r2SCAN run on Hf2Sc4CuAu (Pmmm, No. 47) finished: distance from gold to the furthest atom in its first coordination sphere = 3.203 Å
r2SCAN run on La2Ni2Au (Cmmm, No. 65), -2.4% equibiaxial strain in (001) finished: distance from gold to the furthest atom in its first coordination sphere = 2.691 Å, ε⊥ (normal to the (001) plane) = 2.640 %
r2SCAN run on Ag12CuAu (Cmmm, No. 65), ε_[100] = -1%, uniaxial finished: distance from gold to the furthest atom in its first coordination sphere = 2.872 Å
PBEsol run on CsUAuTe3 (Cmcm), +2.4% biaxial strain in the (010) plane finished: distance from gold to the furthest atom in its first coordination sphere = 2.772 Å, ε⊥ (normal to the (010) plane) = -2.489 %
r2SCAN run on Au8In2Bi (P-1, No. 2), +1.6% equibiaxial strain in (100) (remark: doubtful: two programs disagree under PBEsol) finished: distance from gold to the furthest atom in its first coordination sphere = 3.347 Å
r2SCAN run on LaAuZn2Si (Imm2, No. 44) finished: distance from gold to the furthest atom in its first coordination sphere = 2.612 Å
r2SCAN run on AuPd3 (Cmmm, No. 65), at a pressure of 4.5 GPa finished: distance from gold to the furthest atom in its first coordination sphere = 2.782 Å, ΔV/V = -2.366 %
r2SCAN+D3(BJ) run on Au2GeSe3 (Cmc21, No. 36), -1.5% equibiaxial strain in (100) finished: distance from gold to the furthest atom in its first coordination sphere = 2.440 Å, ε⊥ (normal to the (100) plane) = 2.822 %
PBEsol run on MnAu8Cu2 (C2/m, No. 12), -1.5% equibiaxial strain in (100) finished: distance from gold to the furthest atom in its first coordination sphere = 3.050 Å, ε⊥ (normal to the (100) plane) = 2.527 %
r2SCAN run on CaLaAuSSe2 (Cmcm, No. 63), at a pressure of 8 GPa finished: distance from gold to the furthest atom in its first coordination sphere = 2.564 Å, ΔV/V = -10.71 %
r2SCAN run on SrAuSn2 (Cmcm, No. 63), ε_[100] = +1%, uniaxial finished: distance from gold to the furthest atom in its first coordination sphere = 2.845 Å, average lateral strain = -0.270 %
r2SCAN run on Ca5Au2 (C2/c), -3.6% uniaxial strain along [010] finished: distance from gold to the furthest atom in its first coordination sphere = 3.656 Å, average lateral strain = 1.237 %
r2SCAN+D3(BJ) run on AgAuS2 (C2/m, No. 12), +2.25% equibiaxial strain in (010) finished: distance from gold to the furthest atom in its first coordination sphere = 2.370 Å, ε⊥ (normal to the (010) plane) = -1.012 %
r2SCAN run on ordered Hf0.5Ti0.5Au4Zn3 (Cmmm, No. 65) finished: distance from gold to the furthest atom in its first coordination sphere = 3.381 Å
r2SCAN run on CuAuSn8 (C222), +1.6% biaxial strain in the (010) plane finished: distance from gold to the furthest atom in its first coordination sphere = 2.911 Å, ε⊥ (normal to the (010) plane) = -2.546 %